DFT results

At the RPA@r2SCAN level, NbPd2Pt (space group I4/mmm) shows an energy relative to the composition-weighted average of NbPd3 and NbPt3 in their I4/mmm forms of -1.905 meV/atom.